Computed values

crystal, symmetry, case, method, result
orthorhombic TaWV2S8, "Pmm2, orthorhombic", "+2.4% equibiaxial strain in (010), other strain components zero", r2SCAN+D3(BJ), average nearest-neighbor distance 2.408 Å; shortest V–neighbor distance in the first coordination shell 2.382 Å; longest V–X distance (X = first-shell neighbor) 2.431 Å
HfPt2Se5Te, P3m1, "-2.4% biaxial strain in the (0001) plane, other dimensions held", r2SCAN+D3(BJ), average nearest-neighbor distance 2.568 Å; shortest Hf–neighbor distance in the first coordination shell 2.648 Å; longest Hf–X distance (X = first-shell neighbor) 2.654 Å